With r²SCAN+rVV10, we obtain for InS(010) deposited on hexagonal CdS(10-10) an interface separation energy of 0.640 J/m², a minimum interfacial distance of 2.54 Å and a dipole potential step across the interface of 0.529 eV.